{"formula": "bare (100) face of TiN", "case": "reaction TiBr4 → TiBr3* + Br* at a full inhibitor layer of butanethiol (bound by BuSH → C4H9S* + ½ H2; 5.6 per nm²), less one molecule per cell,, in-plane cell area 1.78 nm², pressure of the gas 10 Pa", "xc": "transition-state theory on r²SCAN+rVV10", "remark": "not checked against measurements; an unconfirmed saddle; other bonds change too; the inhibitors move aside, over an unknown barrier; the reference layer relaxed to a lower form; with estimated vibrations", "log10 of the reverse rate constant in s⁻¹ (400 °C)": 3.7}